{"compound": "Bi2Ni", "space_group": "C2/m, #12", "system": "at 1 GPa", "method": "r2SCAN", "V/N [Å³ per atom]": 23.6}
{"compound": "SnCoCuAu", "space_group": "P3m1, #156", "method": "PET-OMat-S (machine-learned potential)", "lowest optical phonon frequency at Γ (imaginary shown as negative) [cm⁻¹]": 98.08}
{"compound": "SnAuBa", "space_group": "P63/mmc, #194", "method": "HSE06", "DOS within ~0.2 eV of E_F [states/eV per atom]": 0.867}
{"compound": "YBS3", "space_group": "C2/m, #12", "system": "+1.5% biaxial strain in the (001) plane", "method": "r2SCAN+D3(BJ)-ATM", "strain energy E_s [meV/atom]": 3.543, "mean in-plane normal stress in the tension-positive convention [GPa]": 2.104}
{"compound": "SnZn2GeN4", "space_group": "I-4, #82", "system": "+1% uniaxial strain along [001]", "method": "PET-OMat-S+D3(BJ) (machine-learned potential)", "V/N [Å³ per atom]": 12.5}
{"compound": "SnCdPb2Te4", "space_group": "R3m, #160", "method": "r2SCAN", "lowest optical phonon frequency at Γ (imaginary shown as negative) [cm⁻¹]": 24.88}
{"compound": "ordered Mg0.5Cd0.5S", "space_group": "R3m, #160", "method": "HSE12", "theoretical electronic band gap [eV]": 3.29}
{"compound": "Ga4InPAs4", "space_group": "R3m, #160", "method": "PET-OMat-S+D3(BJ) (machine-learned potential)", "lowest optical phonon frequency at Γ (imaginary shown as negative) [cm⁻¹]": 33.66}